| Crystal | Symmetry | Theory | Remark | Result | measured |
|---|---|---|---|---|---|
| CuNbO3(111) [C2/m] with an Au(100) [Fm-3m] overlayer, fit 3 | - | r²SCAN+rVV10 | this method failed a lab check: work of separation | interfacial work of separation 0.828 J/m^2 | - |
| Y3NbO7 | C2221, orthorhombic | r²SCAN | - | elastic shear modulus 83 GPa; elastic modulus (E) 209 GPa | Y3NbO7 (Fm-3m): Young's modulus 236 GPa |
| Pm-3m LaPd3(100) on Fm-3m Cu(111), fit 3 | - | r²SCAN+rVV10 | - | interfacial work of separation 3.15 J/m^2; shortest distance across the interface 2.47 Å; work function difference (LaPd3 minus Cu) -0.113 eV | - |
| TiO2(112) [I41/amd]/MoO3(100) [Pnma] heterostructure | - | r²SCAN+rVV10 with HSE06 band edges | - | valence-band edge of TiO2 above that of MoO3 1.92 eV; conduction-band edge of TiO2 above that of MoO3 2.31 eV | - |
| Bi2Te2Se/InSe van der Waals heterostructure | - | r²SCAN+rVV10 with HSE06 band edges | - | conduction-band edge of Bi2Te2Se above that of InSe -0.940 eV | - |
| Ba2Nb5O9(001) [P4/mmm] deposited on K2MgH4(001) [I4/mmm], fit 2 | - | r²SCAN+rVV10 with HSE06 band edges | this method failed a lab check: a barrier's change between two metals on one substrate | n-type barrier height 1.51 eV; p-type barrier height 3.09 eV | - |
| NaHF2(01-12) [R-3m]/GaAs(110) [F-43m] heterostructure | - | r²SCAN+rVV10 with HSE06 band edges | - | valence-band edge of NaHF2 above that of GaAs -5.29 eV; conduction-band edge of NaHF2 above that of GaAs 2.81 eV | - |
| Mg3P2(110) [Ia-3] with a Ni3S2(10-11) [R32] overlayer, fit 2 | - | r²SCAN+rVV10 | this method failed a lab check: work of separation | interfacial work of separation 1.00 J/m^2 | - |